Computed values

We ran r²SCAN on Hf3Ti3OsBi2 (P-62m, No. 189) and found that its magnetization M is 0.00 Bohr magnetons per atom.
We ran r²SCAN on KGaTe2 (I4/mcm, No. 140) and found that its ε_∞ (r2SCAN) is 6.88.
We ran r²SCAN on a (10-10)-oriented Zr9Mo4O3 surface (P63/mmc, No. 194) and found that its adsorption energy E_ads of H at the r2SCAN level is -1.30 eV.
When an interstitial hydrogen atom (H(i)) in TaB (Pnma, No. 62) is calculated with r²SCAN, the binding energy for single-H insertion is -0.87 eV, the lattice volume expansion due to a single hydrogen interstitial is 2.0 Å^3 and the Δμ_tot of the cell upon incorporation of a single H atom is 0.00 μB.
When Cs8Zn11GeS16 (P1) is calculated with HSE, the computed bandgap energy is 2.82 eV.
When Li2Ta5Ru3Ir3Al2Sn3 (C2, No. 5) is calculated with r²SCAN, the theoretical density is 12.35 g cm⁻³, the energy above the convex hull of competing phases is 117 meV/atom and the cohesive energy E_c is 6.12 eV/atom.
Experiment gives Ba2BiInSe5 (Cmc21) an optical gap of 1.4 eV (powder, 298 K, diffuse reflectance). We ran HSE on Ba2BiInSe5 (Cmc21, No. 36) and found that its computed bandgap energy is 1.78 eV.
We ran HSE on Ca3Cd2O5 (C2/m, No. 12) and found that its computed bandgap energy is 3.73 eV.
We ran G₀W₀@r²SCAN (with r²SCAN's spin-orbit coupling added) on InAl3Te6 (P32, No. 145) and found that its computed G0W0+SOC direct band gap is 2.14 eV and its computed G₀W₀+SOC gap difference E_g(direct) − E_g(fundamental) is 0.19 eV.
When Ba4Ta6O19 (I23, No. 197) is calculated with r²SCAN, the volume per atom is 15.3 A^3/atom.
In the lab, TiFe (Pm-3m) shows a density of 6.5 g/cm³ (298 K, as-cast). When B2 TiFe is calculated with r²SCAN, the theoretical density is 6.79 g cm⁻³, the cohesive energy E_c is 4.90 eV/atom and the N(E_F) is 0.187 per eV per atom.
Measurements on TiO2 (anatase, I41/amd) find a smallest direct gap of 3.5 eV. When ramsdellite-type TiO2 is calculated with HSE, the computed smallest valence-to-conduction band separation at the same k-point is 4.28 eV.